{"formula": "gas-phase reaction Sn(GeH3)Cl3 → SnCl3 + GeH3", "xc": "PBE0-D3(BJ)", "Sn-Ge bond length to the leaving ligand in the reactant [Å]": 2.598, "summed Wiberg-Mayer bond order to the departing ligand": 0.88, "reciprocal of the compliance constant of the bond that breaks [N/m]": 130, "net Bader charge on the leaving group in the reactant [e]": 0.13, "ΔE_elec for dissociation into unrelaxed fragments [kJ/mol]": 261}